First-principles data

Calculations on the etch step (*Si)SiF3 + H2O(g) → *SiH + SiF3(OH)(g) (H2O breaking the last Si-Si back bond; once the site has reacted with 2 HF) on H-covered Si(110) with one adatom bound to each topmost Si (A_cell = 1.25 nm²) with transition-state theory on r2SCAN+rVV10 (remark: this method missed its lab check on barriers) yield a base-10 logarithm of the reaction rate in s⁻¹ per unoccupied site, starting from the gaseous reactant at 1 Torr and 25 °C of -13.6, a base-10 logarithm of the reaction rate in s⁻¹ per unoccupied site, starting from the gaseous reactant at 1 Torr and 250 °C of -7.0, a base-10 logarithm of the reaction rate in s⁻¹ per unoccupied site, starting from the gaseous reactant at 1 Torr and 600 °C of -3.4 and a common logarithm of the rate coefficient in s⁻¹ for crossing the barrier from the adsorbed state at 25 °C of -7.8.
With transition-state theory on r2SCAN+rVV10, we obtain for the etch step (*NH)3SiF + CH3F(g) → (*NH)2SiF2 + *NH(CH3) (CH3F breaking the Si-N back bond; NH in place of three of the site's O neighbours) on α-cristobalite SiO2(101) with 4.9 single silanols per nm² (1.63 nm² cell) (remark: this method missed its lab check on barriers) a log10 of the rate per vacant site in s⁻¹ for barrier crossing from the gas phase, 1 Torr and 25 °C of -36.3, a log10 of the rate per vacant site in s⁻¹ for barrier crossing from the gas phase, 1 Torr and 250 °C of -20.1, a log10 of the rate per vacant site in s⁻¹ for barrier crossing from the gas phase, 1 Torr and 600 °C of -11.3, a log10 of the unimolecular rate constant in s⁻¹ at 25 °C, adsorbed state to transition state of -32.2, a log10 of the unimolecular rate constant in s⁻¹ at 250 °C, adsorbed state to transition state of -13.7 and a log10 of the unimolecular rate constant in s⁻¹ at 600 °C, adsorbed state to transition state of -3.8.